{"compound": "C", "space_group": "Fd3̄m", "system": "under (111)[112̄] shear, all other stress components relaxed", "method": "r²SCAN", "remark": "not checked against measurements", "shear strain (engineering) at peak stress [%]": 31.5}
{"compound": "RuAl", "space_group": "Pm3̄m", "system": "under (110)[001] shear, all other stress components relaxed", "method": "RPBE", "remark": "not checked against measurements; in r2SCAN an instability sets in before the peak", "shear strain (engineering) at peak stress [%]": 21}
{"compound": "BaTiO3", "space_group": "P4mm", "system": "tetragonal perovskite structure, in shear on (010) along [001], other stresses relaxed", "method": "r²SCAN", "remark": "not checked against measurements; in r2SCAN the structure is unstable, or nearly so, even before it's strained; earlier instabilities weren't tested", "shear strain (engineering) at peak stress [%]": 14.8}
{"compound": "Ir", "space_group": "Fm3̄m", "system": "under (110)[001] shear, all other stress components relaxed", "method": "r²SCAN", "remark": "not checked against measurements; in r2SCAN an instability sets in before the peak", "shear strain (engineering) at peak stress [%]": 24.5}
{"compound": "TiSi₂", "space_group": "Fddd", "system": "C54 phase, b < a < c, (001)[010] shear, all other stress components relaxed", "method": "r²SCAN", "remark": "not checked against measurements; in r2SCAN an instability sets in before the peak", "shear strain (engineering) at peak stress [%]": 24.5}
{"compound": "SiC", "space_group": "P63mc", "system": "4H polytype, in shear on (10-10) along [-12-10], other stresses relaxed", "method": "r²SCAN", "remark": "not checked against measurements", "shear strain (engineering) at peak stress [%]": 28}
{"compound": "La₂O₃", "space_group": "P3̄m1", "system": "A-type structure, in shear on (10-11) along [-12-10], other stresses relaxed", "method": "r²SCAN", "remark": "not checked against measurements; the indices depend on the axes' setting, which may be turned 180° about c from the usual one", "shear strain (engineering) at peak stress [%]": 28}
{"compound": "W", "space_group": "Im-3m", "system": "in shear on (123) along [11-1], other stresses relaxed", "method": "PBEsol", "remark": "not checked against measurements", "shear strain (engineering) at peak stress [%]": 21}
{"compound": "Al₂O₃", "space_group": "R3̄c", "system": "corundum-type, under pure shear stress along [11̄00] on (112̄0)", "method": "PBEsol", "remark": "not checked against measurements; in r2SCAN an instability sets in before the peak", "shear strain (engineering) at peak stress [%]": 17.5}
{"compound": "NiSi", "space_group": "Pnma", "system": "MnP structure with b < a < c, sheared on the (010) plane in the [001] direction, remaining stresses relaxed to zero", "method": "RPBE", "remark": "not checked against measurements; not well converged with the k-mesh, so an early peak may not be real", "shear strain (engineering) at peak stress [%]": 12.1}
{"compound": "SrTiO₃", "space_group": "Pm3̄m", "system": "Pm-3m perovskite, shear plane (110), shear direction [001], all other stresses zero", "method": "RPBE", "remark": "not checked against measurements; in r2SCAN the structure is unstable, or nearly so, even before it's strained; another distortion may set in much earlier; earlier instabilities weren't tested", "shear strain (engineering) at peak stress [%]": 42}
{"compound": "TaN", "space_group": "Fm3̄m", "system": "under (001)[110] shear, all other stress components relaxed", "method": "PBEsol", "remark": "not checked against measurements; in r2SCAN the structure is unstable, or nearly so, even before it's strained; another distortion may set in much earlier; earlier instabilities weren't tested", "shear strain (engineering) at peak stress [%]": 42}
{"compound": "MoSi2", "space_group": "I4/mmm", "system": "C11b structure, in shear on (001) along [100], other stresses relaxed", "method": "PBEsol", "remark": "not checked against measurements", "shear strain (engineering) at peak stress [%]": 24.5}
{"compound": "GaN", "space_group": "P63mc", "system": "wurtzite structure, in shear on (11-20) along [0001], other stresses relaxed", "method": "r²SCAN", "remark": "not checked against measurements; in r2SCAN an instability sets in before the peak", "shear strain (engineering) at peak stress [%]": 36.8}
{"compound": "BN", "space_group": "F4̄3m", "system": "under (111)[1̄1̄2] shear, all other stress components relaxed", "method": "r²SCAN", "remark": "not checked against measurements", "shear strain (engineering) at peak stress [%]": 24.5}
{"compound": "TiN", "space_group": "Fm3̄m", "system": "under (110)[11̄0] shear, all other stress components relaxed", "method": "RPBE", "remark": "not checked against measurements; in r2SCAN an instability sets in before the peak", "shear strain (engineering) at peak stress [%]": 21}
{"compound": "Ni", "space_group": "Fm3̄m", "system": "under (110)[11̄0] shear, all other stress components relaxed", "method": "RPBE", "remark": "not checked against measurements", "shear strain (engineering) at peak stress [%]": 17.5}
{"compound": "Au", "space_group": "Fm3̄m", "system": "under (111)[1̄1̄2] shear, all other stress components relaxed", "method": "PBEsol", "remark": "not checked against measurements; in r2SCAN an instability sets in before the peak", "shear strain (engineering) at peak stress [%]": 17.5}
{"compound": "CoSi₂", "space_group": "Fm3̄m", "system": "C1 fluorite lattice, fully relaxed shear along [100] on the (001) plane", "method": "PBEsol", "remark": "not checked against measurements; in r2SCAN an instability sets in before the peak", "shear strain (engineering) at peak stress [%]": 27.1}
{"compound": "HfO₂", "space_group": "P2₁/c", "system": "baddeleyite-type, a < b < c setting, β = 100°, relaxed (pure) shear on the (011)[100] slip system", "method": "PBEsol", "remark": "not checked against measurements; the functionals may not fail in the same way", "shear strain (engineering) at peak stress [%]": 14}
{"compound": "Al", "space_group": "Fm3̄m", "system": "under (111)[1̄1̄2] shear, all other stress components relaxed", "method": "r²SCAN", "remark": "not checked against measurements; in r2SCAN an instability sets in before the peak", "shear strain (engineering) at peak stress [%]": 22.6}
{"compound": "Fe", "space_group": "Im-3m", "system": "in shear on (110) along [1-11], other stresses relaxed", "method": "RPBE", "remark": "not checked against measurements; functionals differ widely for this metal", "shear strain (engineering) at peak stress [%]": 17.5}
{"compound": "CdTe", "space_group": "F-43m", "system": "in shear on (111) along [11-2], other stresses relaxed", "method": "RPBE", "remark": "not checked against measurements; another distortion may set in much earlier", "shear strain (engineering) at peak stress [%]": 56}
{"compound": "Si", "space_group": "Fd3̄m", "system": "under (110)[001] shear, all other stress components relaxed", "method": "RPBE", "remark": "not checked against measurements", "shear strain (engineering) at peak stress [%]": 28}